Computed values

Crystal, Case, Theory, Remark, Result
a-SiO2 with a surface OH coverage of 4.1 per nm², "MoO2Cl2 adsorbed on a full inhibitor layer of pyridine (bound by pyridine → pyridine*; 2.1 per nm²), 1.45 nm² supercell", r2SCAN+rVV10, one patch of a glass that a learned potential made; the slab has a lower form, "shortest adsorbate–surface O–H distance (O of the adsorbate, H of the surface) 1.82 angstrom; minimum interatomic distance between Mo of the adsorbed molecule and N of the inhibitor layer 2.31 angstrom; height of the precursor's Mo relative to the undisturbed layer's topmost non-H atom -0.5 angstrom; net Bader charge of the adsorbed molecule -0.17 e"
amorphous WO3 with 4.1 OH per nm² (a model of tungsten's native oxide), "trimethoxy(propyl)silane adsorbed, 1.46 nm² cell", r2SCAN+rVV10, one patch of a glass that a learned potential made, "shortest adsorbate–surface O–H distance (O of the adsorbate, H of the surface) 1.56 angstrom; net Bader charge of the adsorbed molecule 0.10 e"
a-Al2O3 with a surface OH coverage of 7.2 per nm², "MoO2Cl2 adsorbed on a full inhibitor layer of tris(dimethylamino)(methyl)silane (bound by SiMe(NMe2)3 + H* → SiC5H15N2* + C2H7N; 1.8 per nm²), 1.11 nm² supercell", r2SCAN+rVV10, one patch of a glass that a learned potential made; the slab has a lower form, "shortest adsorbate–surface O–H distance (O of the adsorbate, H of the surface) 1.77 angstrom; minimum interatomic distance between Mo of the adsorbed molecule and N of the inhibitor layer 2.28 angstrom; height of the precursor's Mo relative to the undisturbed layer's topmost non-H atom -1.2 angstrom; net Bader charge of the adsorbed molecule -0.32 e"
bare Ru(0001) surface, "H2O adsorbed on a full inhibitor layer of butylamine (bound by BuNH2 → C4H10N* + ½ H2; 2.5 per nm²), 1.57 nm² supercell", r2SCAN+rVV10, -, "shortest adsorbate–surface O–H distance (O of the adsorbate, H of the surface) 2.08 angstrom; net Bader charge of the adsorbed molecule -0.08 e"
a-Si3N4 with 4.3 NH2/nm² and 4.3 NH/nm², "tricarbonyl(trimethylenemethane)ruthenium adsorbed on a full inhibitor layer of butyltrihydroxysilane (bound by Si(nBu)(OH)3 + NH2* → SiC4H11O3* + NH3; 3.4 per nm²), less one molecule per cell,, 1.16 nm² supercell", r2SCAN+rVV10, one patch of a glass that a learned potential made; the reference layer relaxed to a lower form; the slab has a lower form, "shortest adsorbate–surface O–H distance (O of the adsorbate, H of the surface) 2.37 angstrom; height of the precursor's Ru relative to the undisturbed layer's topmost non-H atom -1.9 angstrom; net Bader charge of the adsorbed molecule -0.03 e"
"hydroxylated ZrO2(-111) in the monoclinic phase, with 4.5 bridging OH/nm²", "tricarbonyl(trimethylenemethane)ruthenium adsorbed on a full inhibitor layer of aniline (bound by aniline + OH* → C6H6N* + H2O; 2.3 per nm²), less one molecule per cell,, 1.33 nm² supercell", r2SCAN+rVV10, -, "shortest adsorbate–surface O–H distance (O of the adsorbate, H of the surface) 2.18 angstrom; shortest adsorbate–surface O–Zr distance (O of the adsorbate, Zr of the surface) 2.52 angstrom; height of the precursor's Ru relative to the undisturbed layer's topmost non-H atom 0.2 angstrom; net Bader charge of the adsorbed molecule -0.02 e"
amorphous InGaZnO4 with 6.9 OH per nm², "MoO2Cl2 adsorbed on a full inhibitor layer of (dimethylamino)trimethylsilane (bound by SiMe3(NMe2) + H* → SiC3H9* + C2H7N; 3.4 per nm²), less one molecule per cell,, 1.16 nm² cell", r2SCAN+rVV10, one patch of a glass that a learned potential made; the slab has a lower form, "shortest adsorbate–surface O–H distance (O of the adsorbate, H of the surface) 1.78 angstrom; shortest adsorbate–surface Mo–O distance (Mo of the adsorbate, O of the surface) 2.09 angstrom; height of the precursor's Mo relative to the undisturbed layer's topmost non-H atom -1.6 angstrom; net Bader charge of the adsorbed molecule -0.18 e"
Cu2O(100) slab with 5.6 bridge-bonded OH per nm² (native Cu oxide model), "Mo(CO)6 adsorbed, 1.43 nm² supercell", r2SCAN+rVV10, -, "shortest adsorbate–surface O–H distance (O of the adsorbate, H of the surface) 2.04 angstrom; net Bader charge of the adsorbed molecule -0.04 e"
a-HfO2 with a surface OH coverage of 6.7 per nm², "tricarbonyl(trimethylenemethane)ruthenium adsorbed on a full inhibitor layer of aniline (bound by aniline + OH* → C6H6N* + H2O; 4.2 per nm²), less one molecule per cell,, 1.19 nm² supercell", r2SCAN+rVV10, one patch of a glass that a learned potential made, "shortest adsorbate–surface O–H distance (O of the adsorbate, H of the surface) 2.14 angstrom; height of the precursor's Ru relative to the undisturbed layer's topmost non-H atom -1.3 angstrom; net Bader charge of the adsorbed molecule -0.06 e"
a-Ta2O5 with a surface OH coverage of 4.7 per nm², "tricarbonyl(trimethylenemethane)ruthenium adsorbed on a full inhibitor layer of trimethoxy(propyl)silane (bound by Si(nPr)(OMe)3 + H* → SiC5H13O2* + CH4O; 1.6 per nm²), 1.27 nm² supercell", r2SCAN+rVV10, one patch of a glass that a learned potential made; the slab has a lower form, "shortest adsorbate–surface O–H distance (O of the adsorbate, H of the surface) 2.14 angstrom; height of the precursor's Ru relative to the undisturbed layer's topmost non-H atom -0.7 angstrom; net Bader charge of the adsorbed molecule -0.01 e"
"TiN(111) ending in a complete oxygen layer at the would-be nitrogen sites, with every third O atom bonded to H", "tricarbonyl(cycloheptatriene)molybdenum adsorbed, 0.93 nm² supercell", r2SCAN+rVV10, -, "shortest adsorbate–surface O–H distance (O of the adsorbate, H of the surface) 2.11 angstrom; net Bader charge of the adsorbed molecule 0.03 e"
AlN(0001) with θ(NH2) = 0.75 and θ(NH3) = 0.25 per top-layer Al atom, "bis(acetylacetonato)dicarbonylruthenium adsorbed, 1.00 nm² supercell", r2SCAN+rVV10, crowded by its periodic images; the polar slab has an unscreened field, "shortest adsorbate–surface O–H distance (O of the adsorbate, H of the surface) 2.42 angstrom; net Bader charge of the adsorbed molecule -0.03 e"